compound  theory  remark  result
CH3CO adsorbed on Ru(10-11)  optB88-vdW//rev-vdW-DF2  the same calculation in rev-vdW-DF2 missed its lab check  formation energy (against CH4(g), H2O(g) and H2(g)) 0.86 eV
CH₃NHCH(ads) on Mo(110)  RPBE//rev-vdW-DF2  the same calculation in rev-vdW-DF2 missed its lab check  formation energy (against CH4(g), NH3(g) and H2(g)) 2.15 eV